{"formula": "rock-salt cesium fluoride", "sg": "Fm-3m", "case": "(110)-oriented surface, 8.4 Å film", "xc": "PBE", "remark": "doubtful: it includes the strain energy of another functional's geometry", "surface energy [J/m²]": 0.2}
{"formula": "SnGe", "sg": "F-43m", "case": "(110)-oriented surface, 8.6 Å film, hydrogen-capped", "xc": "r2SCAN", "ionization potential [eV]": 4.6}